DFT (r2SCAN) run on Dy8Rh5C12 (No. 12) (remark: metallic, and in good metals electrons carry most of the heat) finished: ratio of bulk modulus to shear modulus = 1.91, longitudinal sound velocity = 4.81 km/s, shear wave velocity = 2.67 km/s, average sound velocity = 2.97 km/s, ΘD = 363 K, minimum lattice thermal conductivity κ_min = 0.95 W/m-K
DFT (r2SCAN) run on CuMg(SeO4)2 (No. 14) finished: ratio of bulk modulus to shear modulus = 1.58, longitudinal sound velocity = 5.15 km/s, shear wave velocity = 3.02 km/s, average sound velocity = 3.35 km/s, ΘD = 428 K, minimum lattice thermal conductivity κ_min = 1.2 W/m-K
DFT (r2SCAN) run on Sc2CuGa8 (No. 123) (remark: metallic, and in good metals electrons carry most of the heat) finished: ratio of bulk modulus to shear modulus = 2.31, longitudinal sound velocity = 4.57 km/s, shear wave velocity = 2.40 km/s, average sound velocity = 2.68 km/s, ΘD = 312 K, minimum lattice thermal conductivity κ_min = 0.80 W/m-K
DFT (r2SCAN) run on FeGeOS (No. 19) finished: ratio of bulk modulus to shear modulus = 1.90, longitudinal sound velocity = 4.44 km/s, shear wave velocity = 2.47 km/s, average sound velocity = 2.75 km/s, ΘD = 313 K, minimum lattice thermal conductivity κ_min = 0.76 W/m-K
DFT (r2SCAN) run on Bi2CuIrO8 (No. 65) (remark: metallic, and in good metals electrons carry most of the heat) finished: ratio of bulk modulus to shear modulus = 2.41, longitudinal sound velocity = 5.04 km/s, shear wave velocity = 2.60 km/s, average sound velocity = 2.92 km/s, ΘD = 375 K, minimum lattice thermal conductivity κ_min = 1.1 W/m-K
DFT (r2SCAN) run on Ba10Cu5O17 (No. 2) finished: ratio of bulk modulus to shear modulus = 2.24, longitudinal sound velocity = 4.66 km/s, shear wave velocity = 2.47 km/s, average sound velocity = 2.76 km/s, ΘD = 324 K, minimum lattice thermal conductivity κ_min = 0.83 W/m-K
r2SCAN+U run on La2MgCoO6 (No. 148) finished: ratio of bulk modulus to shear modulus = 2.35, longitudinal sound velocity = 6.28 km/s, shear wave velocity = 3.27 km/s, average sound velocity = 3.66 km/s, ΘD = 483 K, minimum lattice thermal conductivity κ_min = 1.4 W/m-K
r2SCAN+U run on Sr2CoGaO5 (No. 36) finished: ratio of bulk modulus to shear modulus = 2.00, longitudinal sound velocity = 5.70 km/s, shear wave velocity = 3.12 km/s, average sound velocity = 3.48 km/s, ΘD = 441 K, minimum lattice thermal conductivity κ_min = 1.2 W/m-K
DFT (r2SCAN) run on La2NiCuGe4 (Amm2) (remark: metallic, and in good metals electrons carry most of the heat) finished: ratio of bulk modulus to shear modulus = 1.75, longitudinal sound velocity = 4.79 km/s, shear wave velocity = 2.73 km/s, average sound velocity = 3.03 km/s, ΘD = 334 K, minimum lattice thermal conductivity κ_min = 0.78 W/m-K
DFT (r2SCAN) run on Ni4ZnGa3 (P4/mmm) (remark: metallic, and in good metals electrons carry most of the heat) finished: ratio of bulk modulus to shear modulus = 3.64, longitudinal sound velocity = 5.17 km/s, shear wave velocity = 2.32 km/s, average sound velocity = 2.61 km/s, ΘD = 342 K, minimum lattice thermal conductivity κ_min = 1.1 W/m-K
DFT (r2SCAN) run on PuSi2 (I41/amd) (remark: metallic, and in good metals electrons carry most of the heat) finished: ratio of bulk modulus to shear modulus = 1.62, longitudinal sound velocity = 4.49 km/s, shear wave velocity = 2.61 km/s, average sound velocity = 2.90 km/s, ΘD = 324 K, minimum lattice thermal conductivity κ_min = 0.76 W/m-K
DFT (r2SCAN) run on CaNi2Ir3 (No. 191) (remark: metallic, and in good metals electrons carry most of the heat) finished: ratio of bulk modulus to shear modulus = 2.26, longitudinal sound velocity = 5.02 km/s, shear wave velocity = 2.65 km/s, average sound velocity = 2.96 km/s, ΘD = 352 K, minimum lattice thermal conductivity κ_min = 0.92 W/m-K
DFT (r2SCAN) run on Zn4Se3S (No. 160) finished: ratio of bulk modulus to shear modulus = 2.18, longitudinal sound velocity = 4.67 km/s, shear wave velocity = 2.49 km/s, average sound velocity = 2.79 km/s, ΘD = 296 K, minimum lattice thermal conductivity κ_min = 0.69 W/m-K
r2SCAN+rVV10 run on ZrSnBi (No. 129) (remark: metallic, and in good metals electrons carry most of the heat) finished: ratio of bulk modulus to shear modulus = 1.57, longitudinal sound velocity = 4.21 km/s, shear wave velocity = 2.47 km/s, average sound velocity = 2.74 km/s, ΘD = 280 K, minimum lattice thermal conductivity κ_min = 0.60 W/m-K
DFT (r2SCAN) run on NaLiGe4O9 (Pca21) finished: ratio of bulk modulus to shear modulus = 1.95, longitudinal sound velocity = 6.10 km/s, shear wave velocity = 3.37 km/s, average sound velocity = 3.75 km/s, ΘD = 493 K, minimum lattice thermal conductivity κ_min = 1.4 W/m-K
DFT (r2SCAN) run on Y3Au2Al3 (P-62m) (remark: metallic, and in good metals electrons carry most of the heat) finished: ratio of bulk modulus to shear modulus = 2.84, longitudinal sound velocity = 4.23 km/s, shear wave velocity = 2.07 km/s, average sound velocity = 2.33 km/s, ΘD = 246 K, minimum lattice thermal conductivity κ_min = 0.59 W/m-K
r2SCAN+rVV10 run on Mg2Ga2SeS4 (No. 164) finished: ratio of bulk modulus to shear modulus = 1.73, longitudinal sound velocity = 4.79 km/s, shear wave velocity = 2.74 km/s, average sound velocity = 3.05 km/s, ΘD = 331 K, minimum lattice thermal conductivity κ_min = 0.76 W/m-K
DFT (r2SCAN) run on TiCoAl (No. 189) (remark: metallic, and in good metals electrons carry most of the heat) finished: ratio of bulk modulus to shear modulus = 2.18, longitudinal sound velocity = 6.65 km/s, shear wave velocity = 3.54 km/s, average sound velocity = 3.96 km/s, ΘD = 493 K, minimum lattice thermal conductivity κ_min = 1.3 W/m-K
DFT (r2SCAN) run on La3Pd4Zn2 (No. 12) (remark: metallic, and in good metals electrons carry most of the heat) finished: ratio of bulk modulus to shear modulus = 5.06, longitudinal sound velocity = 3.44 km/s, shear wave velocity = 1.36 km/s, average sound velocity = 1.54 km/s, ΘD = 164 K, minimum lattice thermal conductivity κ_min = 0.43 W/m-K
DFT (r2SCAN) run on Mn4Rh3Pt (R-3m) (remark: metallic, and in good metals electrons carry most of the heat) finished: ratio of bulk modulus to shear modulus = 2.14, longitudinal sound velocity = 5.20 km/s, shear wave velocity = 2.79 km/s, average sound velocity = 3.12 km/s, ΘD = 382 K, minimum lattice thermal conductivity κ_min = 1.0 W/m-K
DFT (r2SCAN) run on BaRhZn2In (No. 123) (remark: metallic, and in good metals electrons carry most of the heat) finished: ratio of bulk modulus to shear modulus = 2.37, longitudinal sound velocity = 3.96 km/s, shear wave velocity = 2.06 km/s, average sound velocity = 2.31 km/s, ΘD = 236 K, minimum lattice thermal conductivity κ_min = 0.53 W/m-K
DFT (r2SCAN) run on Sc8SbAs3Te4 (No. 166) (remark: metallic, and in good metals electrons carry most of the heat) finished: ratio of bulk modulus to shear modulus = 1.55, longitudinal sound velocity = 5.10 km/s, shear wave velocity = 3.01 km/s, average sound velocity = 3.33 km/s, ΘD = 346 K, minimum lattice thermal conductivity κ_min = 0.75 W/m-K
DFT (r2SCAN) run on Cs2NaTlF6 (No. 225) finished: ratio of bulk modulus to shear modulus = 1.87, longitudinal sound velocity = 3.49 km/s, shear wave velocity = 1.95 km/s, average sound velocity = 2.17 km/s, ΘD = 246 K, minimum lattice thermal conductivity κ_min = 0.59 W/m-K
r2SCAN+rVV10 run on CsEuBr3 (Pnma) finished: ratio of bulk modulus to shear modulus = 2.58, longitudinal sound velocity = 2.60 km/s, shear wave velocity = 1.31 km/s, average sound velocity = 1.47 km/s, ΘD = 129 K, minimum lattice thermal conductivity κ_min = 0.25 W/m-K
DFT (r2SCAN) run on Mg2Ag5Al3 (C2/m) (remark: metallic, and in good metals electrons carry most of the heat) finished: ratio of bulk modulus to shear modulus = 2.77, longitudinal sound velocity = 4.49 km/s, shear wave velocity = 2.21 km/s, average sound velocity = 2.49 km/s, ΘD = 283 K, minimum lattice thermal conductivity κ_min = 0.72 W/m-K
DFT (r2SCAN) run on Y3IrO7 (No. 11) finished: ratio of bulk modulus to shear modulus = 1.90, longitudinal sound velocity = 6.27 km/s, shear wave velocity = 3.49 km/s, average sound velocity = 3.88 km/s, ΘD = 495 K, minimum lattice thermal conductivity κ_min = 1.4 W/m-K
DFT (r2SCAN) run on FePdPt4P (No. 123) (remark: metallic, and in good metals electrons carry most of the heat) finished: ratio of bulk modulus to shear modulus = 2.95, longitudinal sound velocity = 4.64 km/s, shear wave velocity = 2.24 km/s, average sound velocity = 2.52 km/s, ΘD = 305 K, minimum lattice thermal conductivity κ_min = 0.84 W/m-K
DFT (r2SCAN) run on LuIrGe (No. 62) (remark: metallic, and in good metals electrons carry most of the heat) finished: ratio of bulk modulus to shear modulus = 2.04, longitudinal sound velocity = 4.35 km/s, shear wave velocity = 2.37 km/s, average sound velocity = 2.64 km/s, ΘD = 301 K, minimum lattice thermal conductivity κ_min = 0.74 W/m-K
r2SCAN+U run on AgCuCr2O4 (P-6m2) finished: ratio of bulk modulus to shear modulus = 3.21, longitudinal sound velocity = 6.17 km/s, shear wave velocity = 2.90 km/s, average sound velocity = 3.26 km/s, ΘD = 431 K, minimum lattice thermal conductivity κ_min = 1.3 W/m-K
DFT (r2SCAN) run on Ag2PdF4 (No. 14) finished: ratio of bulk modulus to shear modulus = 5.53, longitudinal sound velocity = 3.29 km/s, shear wave velocity = 1.26 km/s, average sound velocity = 1.42 km/s, ΘD = 175 K, minimum lattice thermal conductivity κ_min = 0.55 W/m-K
DFT (r2SCAN) run on VZn6 (No. 225) (remark: metallic, and in good metals electrons carry most of the heat) finished: ratio of bulk modulus to shear modulus = 2.13, longitudinal sound velocity = 4.67 km/s, shear wave velocity = 2.51 km/s, average sound velocity = 2.80 km/s, ΘD = 334 K, minimum lattice thermal conductivity κ_min = 0.87 W/m-K
DFT (r2SCAN) run on Ba2MgAl (No. 63) (remark: metallic, and in good metals electrons carry most of the heat) finished: ratio of bulk modulus to shear modulus = 1.62, longitudinal sound velocity = 3.33 km/s, shear wave velocity = 1.94 km/s, average sound velocity = 2.15 km/s, ΘD = 192 K, minimum lattice thermal conductivity κ_min = 0.36 W/m-K